DFT results

Within DFT-r2SCAN, neutral Va_Zr in Co3 V1 Zr2 in R-3m (24-atom supercell, elemental reference states) is found to have an E_f of 2.2 eV.

TaB in Cmcm was studied in HISS+SOC, where its density of states within about 0.4 eV of the Fermi energy equals 0.158 states/eV per atom.

a (100)-oriented Be1 Hg1 Te5 Zn3 surface in Imm2 (slab thickness = 4.3 Å) was studied in DFT-PBEsol, where its electron affinity equals 3.3 eV.

Within optB88-vdW, a neutral Ge interstitial in Sc4InGeC2 in P-6m2 (32-atom cell, from the pure elements) (remark: doubtful: it includes the strain energy of another functional's geometry) is found to have an E_f of 1.7 eV.

Within r2SCAN+rVV10, WSnS4 in Pmmn is found to have a formation energy from the elements of -0.4 eV per atom.

A freestanding sheet of At2 Cd1 in P-3m1 (1 monolayer) was studied in rev-vdW-DF2, where its calculated Eg (direct) equals 1.850 eV.

Within r2SCAN+SOC, a neutral Y vacancy in Y2Cu2Ga in C2/m (35-atom cell, from the pure elements) (remark: doubtful: it includes the strain energy of another functional's geometry) is found to have an E_f of 1.9 eV.

Within DFT-r2SCAN, Au_Ag in Ag1 As4 Ca2 Pd3 in P-4m2 (substituted fraction x = 1/4) is found to have a lattice parameter a of 4.351 Å, a c-axis lattice parameter of 10.35 Å, a doped-site bond distance d_avg, averaged over the 4 nearest neighbours of 2.612 Å and a volume change per atom of 0.013 %.